Simulation summary

PBEsol ΔSCF on r²SCAN+rVV10 geometries predicts that a C atom (bonded to 3 F and C) of intact adsorbed CF3COOH on fluorinated monoclinic HfO2(-111), with 18.3 F per nm² (coverage 0.76 per nm²) (remark: its lab check passed, but had no case like this; the surface is metastable, as it has a lower form; a bond of the surface opens) has a core-level C 1s binding energy (from the vacuum level of the adsorbate-free surface, calibrated to one measured line) of 298.76 eV.

HSE06 gives a pair made of nitrogen on the oxygen site and a magnesium-site vacancy in B1 magnesia (charge -1, spin 1, approx. C2v) (remark: such values missed their lab check; not corrected for spin contamination; values under 150 MHz may be the supercell's) a zero-field splitting D (spin-spin part only) of 41940 MHz and a size of the zero-field splitting E (spin-spin part only) of 90 MHz.

ωB97X-D3(BJ) predicts that the bimolecular gas-phase abstraction step F + GeH₄ → GeH₃ + HF has a reaction entropy at 298 K and 1 bar of 27.6 J/(mol K) and a zero-point contribution to the reaction enthalpy of -1.0 kJ/mol.

r²SCAN+rVV10//rev-vdW-DF2 predicts that crystalline W(C₂HF₆P)(CO)₅ (C₂HF₆P SMILES: FC(F)(F)PC(F)(F)F) (molecular solid, space group: P1̄, formula units per primitive cell: 2) (remark: the same calculation in rev-vdW-DF2 missed its lab check on differences between like compounds; melting and decomposition are ignored; a very soft mode may overstate the entropy and pressure) has a log10 of the vapor pressure in Pa (25 °C) of 0.8.

r²SCAN predicts that Ca on Al's site next to Zn on Al's site in wurtzite AlN (space group P63mc) (in its lowest form at each charge) (remark: not checked against measurements) has a lowest principal value of the elastic dipole (positive if it expands the crystal) (charge -1, Fermi level at the valence band top) of 9.9 eV, a middle principal value of the elastic dipole (positive if it expands the crystal) (charge -1, Fermi level at the valence band top) of 26.3 eV and a highest principal value of the elastic dipole (positive if it expands the crystal) (charge -1, Fermi level at the valence band top) of 26.4 eV.

r²SCAN+rVV10 predicts that a loss peak (mostly the O-H stretch of OH bonded to two Zn) in the infrared difference spectrum (after less before, reacting groups only, field normal to the surface, 20 cm-1 line width) of the step O-H* + MoO2Cl2 → O-MoO2Cl* + HCl on amorphous InGaZnO₄ surface with 6.9 OH groups per nm² (lateral cell size 1.2 nm²) (remark: not checked against measurements; one small patch, and a learned potential made the glass; the product may have lower forms) has an infrared intensity lost (per cell, as that of one line of the same height) of 22 km/mol.

r²SCAN on HSE06 geometries gives a pair made of hafnium on the aluminum site and yttrium on the aluminum site in corundum (aluminium oxide) (charge 0, spin 1/2, about C3 symmetry, nucleus: O with 2 Al at 1.83 to 1.85 Å, 1 Hf at 2.14 Å and 1 Y at 2.28 Å, 2.14 Å from the atom with the most spin, mean of 3 alike) a quadrupole coupling eQVzz/h of ¹⁷O of -3.26 MHz and a net spin on the atom (in its Voronoi cell) of 0.048 electrons.

LAK on r²SCAN geometries gives an O atom (bonded to 1 In and 3 Zn; to 4 Zn without the defect; 2.72 Å from the defect) at interstitial H (charge +1; as a hydroxyl; nearest metals Zn at 2.4 Å, Ga at 2.4 Å, In at 2.4 Å, Zn at 2.6 Å and In at 2.7 Å) in non-crystalline In–Ga–Zn oxide with [In]:[Ga]:[Zn] = 2:1:3 (remark: such values missed their lab check; a learned potential made the glass; includes a lasting rearrangement of the glass) a quadrupole coupling C_Q of ¹⁷O of -2.76 MHz.

r²SCAN+rVV10 predicts that one In adatom on free-standing monolayer 1H-MoS₂ with two S vacancies, one per face at the closest possible separation, under 2% biaxial tensile strain (remark: not checked against measurements) has a barrier to pass through the sheet from where it lands of 2.82 eV.

r²SCAN predicts that a single Sn interstitial in a-C:H with 36% H content (total cell charge 0, mean over cells of the lowest-energy site) (remark: the glass is a bond-switching model) has a Bader charge of Sn of 1.07 e and a net spin moment of 0.0 μB.

HSE06 ΔSCF on r²SCAN geometries gives S on C's site next to a vacancy of C in 4H-SiC (space group P63mc) (4H polytype, charge +2, on the C site with 4 Si at 1.89 Å and the C site with 4 Si at 1.88 to 1.90 Å, atom: S with 4 Si at 2.17 to 2.39 Å, part of the defect) (remark: such values missed their lab check, which had only other elements) a core-level S 2p binding-energy shift (relative to S on C's site at charge +2) of -0.40 eV.

DD-r²SCAN gives phosphorus on the oxygen site in β-gallia (space group C2/m) (O site surrounded by 4 Ga atoms averaging 2.01 Å away, m_tot(q = +5) = 0 μB, m_tot(q = +4) = 1 μB) (remark: it has rearranged away from the named sites; the same atoms are lower as another defect; one charge is never the lowest (negative U); an unsure charge correction; such values missed their lab check) a vertical photoionization energy (electron release from charge +4) of 4.49 eV.

harmonic transition-state theory on rev-vdW-DF2 gives the elementary step Ir(CO)* + * → Ir* + CO* on Ir(100) (remark: this method missed its lab check on barriers) a log10 of the forward rate constant in s⁻¹ (200 °C) of 7.5, a log10 of the forward rate constant in s⁻¹ (300 °C) of 8.4, a log10 of the forward rate constant in s⁻¹ (400 °C) of 9.0 and a log10 of the backward rate constant in s⁻¹ (300 °C, per site at unit coverages) of 7.9.

PBEsol on HSE06 geometries gives a pair made of fluorine on the oxygen site and fluorine on the oxygen site in sinoite (disilicon dinitride oxide) (charge -1, spin 1/2, about Cs symmetry, nucleus: Si with 3 N at 1.77 to 1.80 Å and 2 F at 1.89 to 1.91 Å, with the most spin, mean of 2 alike) (remark: this charge is never the stable one) a net spin on the atom (in its Voronoi cell) of 0.242 electrons.

r²SCAN+rVV10 on rescaled r²SCAN geometries predicts that Br at a vacancy trap on the Al sublattice of Ni₂Al₃ (space group P3̄m1) (energetically preferred Al site, Br adjacent to 5 Ni and 3 Al, includes forming the vacancy, bromine uptake from HBr giving off H₂, removed atom going to pure aluminum) (remark: not checked against measurements) has a solution energy (without zero-point energy) of 3.58 eV and a solution energy (with zero-point energy from r2SCAN) of 3.57 eV.

DD-PBE0 on HSE06 geometries predicts that a pair made of arsenic on the nitrogen site and lithium on the gallium site in wurtzite gallium(III) nitride (+1 charge state, S = 1/2, symmetry close to C1) (remark: a lower, rearranged state exists) has a net spin on all the As atoms of 0.39 electrons, a net spin on all the Ga atoms of 0.14 electrons, a net spin on all the Li atoms of 0.01 electrons and a net spin on all the N atoms of 0.46 electrons.

rev-vdW-DF2//r²SCAN+rVV10 predicts that the reaction Si-O-H* + SiH3(NiPr2) → Si-O-SiH3* + HNiPr2 (next cycle's ligand exchange; following O-H* + SiCl4 → O-SiCl3* + HCl and then O-SiCl3* + H2O → O-SiCl2(OH)* + HCl and then O-SiCl2(OH)* + H2O → O-SiCl(OH)2* + HCl and then O-SiCl(OH)2* + H2O → O-Si(OH)3* + HCl; the grafted Si is bonded to one O of the surface) on OH-terminated α-cristobalite SiO₂(101) with 4.9 OH nm⁻² as single silanols (periodic cell with a 1.63 nm² cross section) (remark: r2SCAN+rVV10 missed its lab check on barriers; a higher saddle may lie on the way; a lower path may exist; the by-product is still bonded; the saddle covers only part of the step) has a reverse barrier (from the adsorbed products) of 0.11 eV.

LC-ωPBE-D3(BJ)/SMD//B3LYP-D4 predicts that aqueous Cd-Se scission with OH⁻ as the etching species (Cd(OH)(H₂O)₂-SeH cluster for CdSe) (with 3 extra water molecules treated explicitly, 1 mol L⁻¹ etchant, via hydrolysis) (remark: this method missed its lab check; includes the metal's uptake of water; the metal may hold too few waters) has a Gibbs energy of the reactant complex relative to the separated reactants (25 °C) of -13.3 kJ/mol, a Gibbs energy of the transition state relative to the separated reactants (Cd-Se breaks, 25 °C) of 44.0 kJ/mol and a Gibbs energy of the product complex relative to the separated reactants (25 °C) of 29.3 kJ/mol.

r²SCAN predicts that Co on Mg's site in MgZn7Se8 (space group F-43m) (an ordered alloy) has a Bader charge of the Co atom (defect charge +1) of 0.87 e, a Bader charge of the Co atom (defect charge 0) of 0.84 e and a Bader charge of the Co atom (defect charge -1) of 0.54 e.

optB88-vdW//rev-vdW-DF2 gives IrCl3 adsorbed on Si-terminated IrSi(011) (axes b < a < c) precovered with 7.6 CH3 per nm² (simulation cell of 1.57 nm² in the surface plane) (remark: the same calculation in rev-vdW-DF2 missed its lab check on clean surfaces; the layer rearranges into a higher form than its reference, and a lower one may exist; it may split as it lands) an adsorption energy (negative if bound) of -2.25 eV.

r²SCAN gives wurtzite GaN with Be on 4.17% of the cation sites and Zr on 4.17% of the cation sites (stress-free, one quasi-random Ga44Be2Zr2N48 cell, single domain) (remark: the same calculation in r2SCAN+rVV10 missed its lab check) a piezoelectric constant d33 of 2.9 pm/V, a piezoelectric constant d31 of -1.4 pm/V, a piezoelectric constant d15 of -2.8 pm/V and a piezoelectric constant d33,f of a clamped film (along c) of 2.14 pm/V.

PBE0-D3(BJ)//ωB97X-D3(BJ) predicts that the reactant complex of the gas-phase protolysis Mo((CH3)3CN)2Cl2 + N2H4 → Mo((CH3)3CN)2(NH2NH)Cl + HCl (S = 0) (remark: not checked against measurements) has an enthalpy at 298 K relative to the separated reactants of -75.1 kJ/mol.

HSE06 on r²SCAN geometries gives interstitial Ga at the 90° Shockley partial in Si (space group Fd-3m) (Burgers vector 1/6⟨112⟩, line along ⟨110⟩, glide plane (111), core structure: glide set, with the single-period reconstruction, one defect per 15.4 Å of line) (remark: not checked against measurements) a most stable charge state (at the core, Fermi level at mid-gap) of 0.00 e, a most stable charge state (in the bulk, Fermi level at mid-gap) of 1 e, a transition level above the bulk valence band (+1/0, at the core) of 0.53 eV and a transition level above the bulk valence band (0/-1, at the core) of 0.74 eV.

ωB97M-V/SMD//B3LYP-D4 predicts that the aqueous cleavage of the Si-O bond of Si(OPO(OH)2)(OSiH3)2-OSiH3 (a cluster model of SiO2) by H3PO4 (extra explicit waters: 3, etchant: 1 M, mechanism: associative) (remark: this method missed its lab check) has a Gibbs energy barrier at 25 °C (largest rise from the reactants or any minimum reached first) of 44.9 kJ/mol and a log10 of the Eyring rate per bond in s⁻¹ (25 °C, 1 mol/L of etchant) of 4.9.

r²SCAN predicts that Br at a vacancy trap on the Sc sublattice of scandium trialuminide (space group Pm3̄m) (remark: not checked against measurements) has a log10 of the vacancies per host atom needed to trap half of the Br (100 °C) of -31.7, a log10 of the vacancies per host atom needed to trap half of the Br (400 °C) of -17.4 and a log10 of the vacancies per host atom needed to trap half of the Br (800 °C) of -10.8.

r²SCAN-D4/SMD//B3LYP-D4 predicts that the Si(OH)₃-Si(SiH₃)(GeH₃)₂ + H₂O₂ reaction in water (Si-Si bond oxidation, SiGe cluster model) (extra explicit H2O: 3, etchant: 1 mol/L, reaction type: multistep oxidation) (remark: this method missed its lab check; the change with temperature is unreliable) has a log10 of the Eyring rate per bond in s⁻¹ (80 °C, 1 mol/L of etchant) of 2.9.

r²SCAN predicts that an In atom (bonded to 5 O; 3.25 Å from the defect) at an O vacancy (charge +2; the missing O was bonded to 3 In and 1 Zn; nearest metals In at 2.3 Å, In at 2.3 Å, In at 2.6 Å, Zn at 2.7 Å and In at 3.3 Å) in non-crystalline In-Zn oxide of metal composition In:Zn = 2:1 (remark: such values missed their lab check, which had only other elements; a learned potential made the glass; includes a lasting rearrangement of the glass) has a quadrupole coupling C_Q of ¹¹⁵In of 176 MHz and a field-gradient asymmetry η of 0.37.

RPBE//r²SCAN+rVV10 gives the reaction Cl(surface) + 1/2 F2(g) → F(surface) + 1/2 Cl2(g) on mixed Cl/F-terminated Ge(100)-(2×1), made from the one-Cl-per-dimer-atom surface by replacing 3.1 Cl per nm² with F (lateral cell area of 1.28 nm²) (remark: r2SCAN+rVV10 missed its lab check on metals) a mean reaction energy (from zero up to this coverage) of -1.55 eV.

r²SCAN predicts that an H atom (neighbours Ga at 1.59 Å (which has 3 O), In at 2.18 Å (5 O); nearest O at 2.45 and 2.55 Å) at an O vacancy holding one H (charge -1; as H on metal; the missing O was bonded to 2 In and 1 Ga; nearest metals In at 1.8 Å, In at 1.8 Å, Ga at 2.1 Å, In at 3.1 Å and Ga at 3.2 Å) in non-crystalline In–Ga–Zn oxide with [In]:[Ga]:[Zn] = 4:2:3 (remark: such values missed their lab check, which had only other elements; a learned potential made the glass; it may ionize in a larger cell; metals trap two of the electrons, and in HSE06 such forms are almost never as stable as charge +1) has a quadrupole coupling C_Q of ²H of 0.077 MHz and a field-gradient asymmetry η of 0.05.

PBEsol ΔSCF on r²SCAN+rVV10 geometries predicts that a C atom (bonded to 2 H and 2 C) of intact adsorbed Si(nPr)(OMe)3 on (001)-oriented anatase TiO₂ after surface hydroxylation (4.7 × 10¹⁴ terminal OH groups/cm²) (surface coverage 0.78 nm⁻²) (remark: not checked against measurements; the real surface's full reconstruction is left out) has a core-level C 1s binding-energy shift (relative to C bonded to 2 H and 2 C in gaseous Si(nPr)(OMe)3) of -0.63 eV.

HISS predicts that a pair made of silicon on the arsenic site and an arsenic-site vacancy in ZB gallium(III) arsenide (N↑ − N↓ equivalent to 1 μB at q = +1 and 0 μB at q = 0) (remark: one charge is never the lowest (negative U); such values missed their lab check) has a relaxation energy (charge 0, from the geometry of charge +1) of 0.61 eV.

ωB97M-V/SMD//B3LYP-D4 gives aqueous-phase scission of the tungsten–oxygen bond in WO₂(OH)-OWO₂OH (a molecular model for WO₃) by H₃PO₄ (microsolvated by 2 extra waters, 1 mol/L etchant, metal binds the entering ligand first) (remark: this method missed its lab check; includes the metal's uptake of water; the metal may hold too few waters; forms with a further bridge, which can be much lower, were left out) a Gibbs energy of the reactant complex relative to the separated reactants (25 °C) of -28.1 kJ/mol, a Gibbs energy of the first transition state relative to the separated reactants (W-O forms, 25 °C) of -27.0 kJ/mol, a Gibbs energy of the intermediate relative to the separated reactants (with the bond whole and a new group other than water on the metal, 25 °C) of -38.3 kJ/mol, a Gibbs energy of the second transition state relative to the separated reactants (W-O breaks, 25 °C) of -2.8 kJ/mol and a Gibbs energy of the product complex relative to the separated reactants (25 °C) of -17.7 kJ/mol.